DFT-PBEsol run on tetragonal (P42/nmc) HfO2 with Pb on 6.25% of the cation sites and compensating vacancies on 3.12% of the O sites, stress-free, one quasi-random Hf30Pb2O62 cell (remark: the same calculation in r2SCAN+rVV10 missed its lab check; the tetragonal cell is distorted, and is tetragonal only on average) finished: ⟨ε^S⟩, static relative permittivity = 28.7, smallest principal value of εr^S (static) = 25.5, intermediate principal low-frequency dielectric constant at constant strain, ionic plus electronic = 28.5, largest principal static εr at constant strain = 32.2
DD-PBE0 on HSE06 geometries run on IGZO (space group P2/m), N-for-O substitution next to a N-for-O substitution, Ga and Zn ordered in rows, charge +3, spin 1/2, on the O site with 2 Ga and 2 Zn at a mean 1.99 Å and the O site with 1 Ga and 3 In at a mean 2.15 Å, about Cs symmetry, nucleus: In with 5 O at 2.09 to 2.19 Å, 2.96 Å from the atom with the most spin, mean of 2 alike (remark: the isotropic part lacks core polarization) finished: A_iso(¹¹⁵In) = 6.40 MHz, anisotropic ¹¹⁵In hyperfine interaction constant b (A∥ = a + 2b) = 2.17 MHz
rev-vdW-DF2 run on NO adsorbed on Si-terminated ZrSi2(021) (axes c < a < b) (remark: this method missed its lab check on binding energies; the surface itself rearranges) finished: adsorption Gibbs free energy ΔG_ads(T, p) at T = 200 °C and p = 10 Pa, harmonic approximation = -1.64 eV, adsorption Gibbs free energy ΔG_ads(T, p) at T = 300 °C and p = 10 Pa, harmonic approximation = -1.38 eV, adsorption Gibbs free energy ΔG_ads(T, p) at T = 400 °C and p = 10 Pa, harmonic approximation = -1.13 eV
r²SCAN+rVV10//rev-vdW-DF2 run on N₂H₄/Ir(211) (remark: the same calculation in rev-vdW-DF2 missed its lab check on binding energies) finished: adsorption Gibbs free energy ΔG_ads(T, p) at T = 200 °C and p = 10 Pa, harmonic approximation = -1.04 eV, adsorption Gibbs free energy ΔG_ads(T, p) at T = 300 °C and p = 10 Pa, harmonic approximation = -0.79 eV, adsorption Gibbs free energy ΔG_ads(T, p) at T = 400 °C and p = 10 Pa, harmonic approximation = -0.53 eV
a mean-field microkinetic model on r²SCAN+rVV10//rev-vdW-DF2 (worse than guessing on published processes) run on Mo thermal ALD on Mo(321) with MoCl5 as the precursor and H2 as the co-reactant, doses: 10 Pa for 2 s then 100 Pa for 10 s, with 5 s purges (remark: this model missed its lab check; depends on steps whose barriers are unknown; every site acts as a step edge in the model; no growth of Mo; that may be false, as this functional puts deposition too far uphill) finished: net number of Mo atoms deposited per unit area per cycle at 400 °C = -0.049 atoms/nm²
r²SCAN-D4//ωB97X-D3(BJ) run on gaseous CoF2(NH2), name: amidodifluorocobalt (remark: not checked against measurements; a structure keeps a stray imaginary mode) finished: AEA = 2.25 eV
HSE06-D3//r²SCAN+rVV10 run on AlHMe2 adsorbed on α-quartz SiO2(0001) with 9.7 geminal silanols per nm², coverage 0.70 per nm², intact (remark: the same calculation in r2SCAN+rVV10 missed its lab check; counts from the monomer, though the vapour can be largely dimers) finished: binding energy to the surface (negative if bound) = -1.22 eV
BEEF-vdW on rev-vdW-DF2 geometries run on pristine (0001) facet of Ru, ordered monolayer of the alcohol C8H18O (R-OH → RO* + ½ H2, R = octyl), 5.29 molecules per nm², 1 per cell (remark: not checked against measurements) finished: grafting energy per molecule from the vapour onto the ungrafted surface (favourable when negative) = -0.81 eV, WF of the uncoated surface = 5.23 eV
r²SCAN+rVV10 run on zb-GaN:B with B on 2.08% of cation sites, stress-free, one quasi-random Ga47BN48 cell (remark: not checked against measurements) finished: total energy relative to the wurtzite structure = 12.0 meV per formula unit
ωB97M-V without VV10//ωB97X-D3(BJ) run on gaseous SeMe, name: methylselenium (remark: not checked against measurements) finished: isotropic static electronic polarizability = 6.24 Å^3
rev-vdW-DF2 run on cyclic adsorbate cyclo[CH2CHCHCHCHCH] on a Cu(111) slab finished: net adsorbate charge (Bader partitioning of the electron density) = -0.23 e, ΔΦ (after minus before adsorption) at one adsorbate per 0.9 nm² = -0.97 eV, highest-frequency harmonic mode of the adsorbate = 3079 cm⁻¹
PBE0-D3(BJ)//ωB97X-D3(BJ) run on gaseous CH2NH2, name: aminomethyl radical (remark: this method's mean absolute error is over its lab check's limit; the ion is at best metastable) finished: AEA = -0.71 eV
DFT (LDA) run on CaZrO3 in its perovskite form, (111) film at 0% biaxial strain, space group P21/c, pseudocubic axes a ≤ b ≤ c (remark: the same calculation in r2SCAN+rVV10 missed its lab check; r2SCAN+rVV10 missed a lab check of how strain shifts anatase's soft mode) finished: polar soft-mode frequency ωSM along a = 80 cm⁻¹, frequency of the b-polarised soft phonon = 174 cm⁻¹, soft-mode frequency ωs in the c direction = 174 cm⁻¹, Δε_soft/ε_ion along a = 0.69, Δε_soft/ε_ion along b = 0.16, soft-mode fraction of the ionic dielectric constant along c = 0.16
RPBE//r²SCAN+rVV10 run on otherwise clean Si(001)-2x1 strained in plane by +3.0%, reaction SiH2Cl* → SiH2* + Cl* (decomposition of an adsorbed fragment; the group's Cl moves to a surface Si atom that is three or more bonds from its site, and its Si atom bonds to a surface Si atom that is two bonds from its site) at the two atoms of one dimer (Si-SiH2Cl and Si-Cl), 2.51 nm² cell (remark: not checked against measurements; a bare dimer is flat rather than buckled in some state; on this stretched face a flat dimer may be lower) finished: ΔEr to the product at the lowest-energy site found = -0.52 eV
ωB97M-V//ωB97X-D3(BJ) run on dissociative attachment of a free electron to NbCl3 (gas phase, products NbCl2⁻ and Cl) (remark: not checked against measurements; a ground state's spin is unsure) finished: reaction threshold energy from thermochemistry at 0 K = 2.85 eV
PBEsol on HSE06 geometries run on zinc-blende SiGe (space group F-43m), C on Si's site next to a vacancy of Si, an ordered alloy, charge -1, spin 1/2, about Cs symmetry, nucleus: Ge with 1 C at 2.09 Å and 2 Si at 2.50 to 2.51 Å, 3.53 Å from the atom with the most spin (remark: the ground state is unsure; may be spin-contaminated; rough, as it's sensitive to the k-mesh; the isotropic part lacks core polarization) finished: isotropic ⁷³Ge hyperfine constant = 10.9 MHz, anisotropic ⁷³Ge hyperfine coupling constant b (A∥ = a + 2b) = 1.01 MHz
transition-state theory on rev-vdW-DF2//r²SCAN+rVV10 run on bare C54-TiSi2(001), tetrakis(dimethylamido)hafnium adsorbed on a full inhibitor layer of aniline (bound by aniline → C6H6N* + H*; 4.5 per nm²), less one molecule per cell,, 1.57 nm² cell, gas at 10 Pa (remark: not checked against measurements; other bonds change too; the slab has a lower form; with estimated vibrations) finished: log10 of the equilibrium fractional coverage of the molecular (non-dissociated) precursor state at 250 °C, ignoring its reactions = -8.5
RPBE on rescaled r²SCAN geometries run on scandium trialuminide (space group Pm-3m), free-standing 1.84 nm thick (100) film, 9 atomic layers, both faces Al-terminated, 300 K, current along [010] (remark: not checked against measurements) finished: conductance per unit width in the ballistic limit = 11.3 G₀/nm, G_ballistic/A = 0.470 ×10¹⁵ S/m², ballistic G/A as a fraction of the bulk value = 0.819, electrical conductivity normalized to the bulk value for the same constant relaxation time = 0.871
DFT-r2SCAN run on H interstitial in amorphous In-Ga-Zn-O (In:Ga:Zn = 4:2:3), 168-atom sample no. 3, Fermi level at the conduction band minimum, against ½H2 (remark: a learned potential made the glass; not checked against measurements) finished: min. E_f over sites (charge state +1) = -1.51 eV, lowest formation energy over sites at charge -1, considering only hydride configurations at -1 = 0.05 eV
LC-ωPBE-D3(BJ)/SMD//B3LYP-D4 run on Si-N bond-breaking reaction in wet etching of silicon nitride (modeled as a Si(NH2)2(OH)-NHSiH3 cluster) by aqueous HF2⁻ with NH4⁺, 3 further explicit waters, etchant at 1 mol/L, its parts already together, associative path (remark: this method missed its lab check) finished: ΔG(separated reactants → reactant complex) at 25 °C = 0.6 kJ mol⁻¹, ΔG of TS1 for Si-F bond formation at 25 °C with respect to the separate reactants = 23.9 kJ mol⁻¹, relative free energy ΔG of the adduct IM1 at 25 °C (separated reactants taken as zero) = -30.6 kJ mol⁻¹, relative Gibbs energy of TS2 (hydrogen transfer, 25 °C, separated reactants as zero) = -19.7 kJ mol⁻¹, ΔG(IM2) relative to isolated reactants (adduct, T = 25 °C) = -24.1 kJ mol⁻¹, TS3 free energy referenced to the free reactants (Si-F bond making, 25 °C) = 8.4 kJ mol⁻¹
rev-vdW-DF2 run on In_Si in IrSi(011) (Si termination, depth 1.5 Å), axes b < a < c (remark: this method missed its lab check on pure metals; metastable, as the impurity lies lower away from the site; reference state: a whole plane shifted sideways, so it may depend on the slab's size) finished: energy of the impurity at this site relative to the same kind of site 4.5 Å deep (negative means more stable here) = 0.16 eV
RPBE//rev-vdW-DF2 run on dissociation of adsorbed Mo(NH3)Br2 into adsorbed Mo(NH2)Br2 and H on Mo/N-terminated β-Mo2N(001) (remark: the barrier may be too low, as DFT didn't follow the whole path) finished: activation barrier relative to the adsorbed reactant = 1.15 eV
transition-state theory on rev-vdW-DF2 on r²SCAN+rVV10 geometries run on single Ar atom interacting with a perfect free-standing monolayer of 1H-MoS2 (remark: not checked against measurements; rough, by a factor of ten or more; no tunnelling) finished: log10 of the permeation rate per pore in s⁻¹ from the gas at 1 bar and 25 °C = -210.3, log10 of the permeation rate per pore in s⁻¹ from the gas at 1 bar and 400 °C = -90.1
r²SCAN+rVV10 run on free-standing 2H-WS2 monolayer with an B interstitial inside the layer (remark: the same atoms are lower as another defect; not checked against measurements) finished: binding energy of the free neutral atom to the sheet (positive if bound) = 2.05 eV
r²SCAN+rVV10 run on a 4-atom Ta cluster on bare TiN(100), unreacted with the surface (remark: this method missed its lab check; the program warned about an electronic state) finished: energy of the heaped or upright form less the flat-lying form = 2.70 eV
RPBE run on TaN (space group P-6m2), WC-type structure, in shear on (11-22) along [-1-123], other stresses relaxed (remark: the same calculation in r2SCAN missed its lab check) finished: ideal shear strength (ISS) taken as the first peak in true stress = 65.2 GPa
r²SCAN+rVV10 run on organosilicate glass (SiCOH) with 25% of its bridges as Si-CH2-Si (Si32C16O48H32 model), one Ne atom (remark: not checked against measurements; the glass is a bond-switching model) finished: energy barrier for permeation from the gas phase to the highest saddle point on the most favourable path through the glass, median across 5 simulation cells = 0.17 eV, permeation activation energy EP including zero-point energy (highest point of the easiest path across the glass, gas-phase reference, 5-cell median) = 0.19 eV, overall diffusion barrier along the optimal minimum-energy path (MEP) through the glass, referenced to the lowest-energy site (5-cell median) = 0.31 eV, zero-point-corrected migration barrier (maximum along the most favorable pathway through the glass, referenced to the deepest site, median of 5 simulation cells) = 0.32 eV
rev-vdW-DF2//r²SCAN+rVV10 run on clean (110) surface of tungsten, reaction Hf(NMe2)4 → C8H23HfN4* + H* (by C-H scission; Hf(NMe2)4 = tetrakis(dimethylamido)hafnium) at a full inhibitor layer of aniline (bound by aniline → C6H6N* + ½ H2; 2.0 per nm²), less one molecule per cell,, 1.48 nm² cell (remark: not checked against measurements) finished: reaction energy with the products still adsorbed, referenced to the separated reactants = -3.18 eV
ωB97M-V//ωB97X-D3(BJ) run on gaseous AsMe2(NCO), name: (isocyanato)dimethylarsine finished: As 4p character of the added electron's orbital in the dissociated anion = 78 %, N 2p character of the added electron's orbital in the dissociated anion = 8 %, H 1s character of the added electron's orbital in the dissociated anion = 5 %, O 2p character of the added electron's orbital in the dissociated anion = 4 %, RMS radius of the excess-electron orbital in the fragmented anion = 2.0 Å
LAK on r²SCAN geometries run on amorphous In-Ga-Zn-O (In:Ga:Zn = 1:1:2), Zn atom (bonded to 4 O; 3.23 Å from the defect) at an O vacancy holding one H (charge +1; as H on metal; the missing O was bonded to 1 In, 1 Ga and 1 Zn; nearest metals Ga at 1.6 Å, In at 2.1 Å, Zn at 2.4 Å, Zn at 3.2 Å and Zn at 3.3 Å) (remark: such values missed their lab check; a learned potential made the glass; the sign means little, as η is near 1) finished: ⁶⁷Zn quadrupolar coupling constant C_Q = 33.5 MHz
r²SCAN-D4//ωB97X-D3(BJ) run on the reactant complex of the gas-phase reaction WCl5 + SiF(OSiH3)3 → WCl4F + SiCl(OSiH3)3, doublet; second reactant: a molecular model of a fluoride; surface modeled: silica (remark: not checked against measurements; strong spin-orbit coupling is left out) finished: H_rel (298 K, separated reactants as zero) = -33.9 kJ mol⁻¹
DFT-r2SCAN run on Al,Gd-codoped polar orthorhombic (Pca2_1) ZrO2 with Al on 3.12% and Gd on 3.12% of the cation sites and compensating vacancies on 1.56% of the O sites, stress-free, one quasi-random Zr30AlGdO63 cell (remark: not checked against measurements) finished: lattice constant a = 5.296 Å, unit-cell edge b = 5.083 Å, lattice parameter c = 5.117 Å